First-principles data

Cu1 Mn1 Si4 Y2 (Amm2, orthorhombic)
functional: PET-OMat-S (machine-learned potential)
mean atomic volume: 17 Å³/atom

Cu2 O3 Pb1 (Pmmn, orthorhombic)
functional: LDA
average DOS within approximately ±0.4 eV of the Fermi level: 0.344 states/eV per atom